TiSn2TaS8, sheet
functional: DFT (LDA)
density of electronic states g(E) within roughly 0.4 eV on either side of the Fermi level: 0.246 states/eV per atom

ZrTiN2 in I41/amd, neutral N vacancy, 32-atom cell
functional: DFT-PBEsol
density of electronic states g(E) within roughly 0.4 eV on either side of the Fermi level: 0.415 states/eV per atom

tetragonal NbW₂Mo₅ in #139, point defect Nb_{W}⁰, calculated in a cell of 32 atoms
functional: SCAN+rVV10
density of electronic states g(E) within roughly 0.4 eV on either side of the Fermi level: 0.455 states/eV per atom

tetragonal ScHf₅Si₄ in #83, point defect V_{Si}⁰, calculated in a cell of 40 atoms
functional: r2SCAN+SOC
density of electronic states g(E) within roughly 0.4 eV on either side of the Fermi level: 0.703 states/eV per atom

hexagonal Ca₂Pd₃Sb in #194, point defect In_{Sb}, site fraction 1/6
functional: DFT-r2SCAN
density of electronic states g(E) within roughly 0.4 eV on either side of the Fermi level: 0.458 states/eV per atom

tetragonal MgRh₂Si in #123
functional: rSCAN
density of electronic states g(E) within roughly 0.4 eV on either side of the Fermi level: 0.337 states/eV per atom

Ba2IrGaN in P4/mmm
functional: DFT-HSE06
density of electronic states g(E) within roughly 0.4 eV on either side of the Fermi level: 0.508 states/eV per atom

rhombohedral SrPd₂In in #166, point defect V_{Pd}⁰, calculated in a cell of 32 atoms
functional: r2SCAN+D3(BJ)
density of electronic states g(E) within roughly 0.4 eV on either side of the Fermi level: 0.456 states/eV per atom

Zr2PdCu3In2 in P-4m2, neutral Zr-on-In antisite, 32-atom cell
functional: DFT-HSE06
density of electronic states g(E) within roughly 0.4 eV on either side of the Fermi level: 0.277 states/eV per atom

triclinic Zr₄Ti₃N₇ in #2, point defect V_{Zr}⁰ (site 1 of 2), calculated in a cell of 28 atoms
functional: DFT-r2SCAN
density of electronic states g(E) within roughly 0.4 eV on either side of the Fermi level: 0.306 states/eV per atom

tetragonal PdGa₄Al in #140, point defect Ga_{Pd}⁰, calculated in a cell of 24 atoms
functional: DFT (LDA)
remark: doubtful
density of electronic states g(E) within roughly 0.4 eV on either side of the Fermi level: 0.296 states/eV per atom

Rh2AgSi in P4/mmm, Al substituting for Si, 1 in 8
functional: r2SCAN+D3(BJ)
density of electronic states g(E) within roughly 0.4 eV on either side of the Fermi level: 0.460 states/eV per atom